compound, space group, functional, remark, ΔH_mix relative to Rh2CuAl3 (P4/mmm) and Pt2CuAl3 (P4/mmm) [meV per atom]
PtRh3Cu2Al6, I4mm, PET-OMAD-S (machine-learned potential), doubtful: the cell and its end members may not have kept one structure, 1.403
PtRhCuAl3, I4/mmm, LDA, doubtful: the cell and its end members may not have kept one structure, 10.28